Computed values

crystal & system & functional & remark & average first-shell distance around antimony [Å] & shortest Sb nearest-neighbor distance [Å] & largest distance from Sb to a nearest neighbor [Å] & shift of Sb away from its nominal lattice site [Å] & ⟨dNN⟩ of the replaced atom in the pure host [Å] \\
\hline
Zn₂SnO₄ (P₄₁₂₂) with Sb replacing 12.5% of the Sn atoms, i.e. 1.5×10²¹ Sb atoms per cm³ & periodic array of neutral dopants, at the undoped r2SCAN lattice, site symmetry 2 & r²SCAN & not checked against measurements & 2.018 & 1.982 & 2.049 & 0.01 & 2.076 \\